ωB97X-D3(BJ) gives gaseous WCl2I4 an electric dipole magnitude of 1.08 D.
ωB97X-D3(BJ) gives gaseous In(CH3S)Cl2 an electric dipole magnitude of 2.60 D.
ωB97M-V without VV10//ωB97X-D3(BJ) predicts that gaseous WOCl4(py) (name: tetrachlorooxo(pyridine)tungsten) has a permanent dipole moment (PDM) of 6.45 D.
ωB97X-D3(BJ) gives gaseous Cu(SiF2I) (remark: a species has a lower, rearranged form) an electric dipole magnitude of 5.61 D.
ωB97X-D3(BJ) gives gaseous triplet RuH(OC6H5)(acac)2(CO) (acac: acetylacetonate) (remark: a species has a lower, rearranged form; a species is a high-lying triplet, not what would really form) an electric dipole magnitude of 4.31 D.
ωB97X-D3(BJ) predicts that gaseous Ta(GeH2Cl)(CH3)3Cl has an electric dipole magnitude of 2.59 D.
ωB97M-V without VV10//ωB97X-D3(BJ) predicts that gaseous BCl2(NiPr2) (name: dichloro(diisopropylamino)borane) has a permanent dipole moment (PDM) of 3.32 D.
ωB97M-V without VV10//ωB97X-D3(BJ) gives gaseous Co(CO)2(NO)(NMe3) (name: dicarbonyl(nitrosyl)(trimethylamine)cobalt) (remark: spin-contaminated) a permanent dipole moment (PDM) of 4.98 D.
ωB97X-D3(BJ) gives gaseous Al(CH3)BrCl an electric dipole magnitude of 2.08 D.
ωB97X-D3(BJ) gives gaseous ZrClI3 an electric dipole magnitude of 0.46 D.
ωB97X-D3(BJ) gives gaseous Sc(acac)3 (acac: acetylacetonate) an electric dipole magnitude of 0.10 D.
ωB97M-V without VV10//ωB97X-D3(BJ) gives gaseous MgCp2(NH3) (name: amminebis(cyclopentadienyl)magnesium) a permanent dipole moment (PDM) of 4.70 D.
ωB97X-D3(BJ) gives gaseous W(OH)3F3 an electric dipole magnitude of 2.27 D.
ωB97X-D3(BJ) predicts that gaseous Ir(CH2CHCHCH2)Cl has an electric dipole magnitude of 4.29 D.
ωB97X-D3(BJ) gives gaseous RuH(cymene)(CH3O) (cymene: p-cymene) an electric dipole magnitude of 3.56 D.
ωB97X-D3(BJ) predicts that gaseous Cu(NH2)2I (remark: spin-contaminated) has an electric dipole magnitude of 1.75 D.
ωB97X-V gives gaseous Ru(HCOO)Cl3 an electric dipole magnitude of 2.89 D.
ωB97X-D3(BJ) gives gaseous Sc(N(CH3)2)2(CH3O) an electric dipole magnitude of 0.24 D.